Simulation summary

When the initial uptake of RuO4 with no inhibitor on bare TiN(100) against amorphous SiO2 terminated by 4.1 OH per nm² (precursor at 10 Pa) is calculated with transition-state theory on r²SCAN+rVV10 (no better than guessing on published processes) (remark: this method missed its lab check on sticking probabilities; first steps on ideal surfaces, not a film's selectivity; one patch of a glass that a learned potential made; the limits are for a further step that takes 1 s or no time; the slab has a lower form; this approach missed its lab check on selectivity; uptake on TiN(100) may be too high), the lower limit of lg(r_TiN(100)/r_SiO2) at 150 °C is 11.3, the lower limit of lg(r_TiN(100)/r_SiO2) at 250 °C is 10.0, the lower limit of lg(r_TiN(100)/r_SiO2) at 350 °C is 9.1, the upper limit of the base-10 logarithm of the uptake rate on TiN(100) relative to SiO2 at 150 °C is 23.4, the upper limit of the base-10 logarithm of the uptake rate on TiN(100) relative to SiO2 at 250 °C is 22.0 and the upper limit of the base-10 logarithm of the uptake rate on TiN(100) relative to SiO2 at 350 °C is 21.1.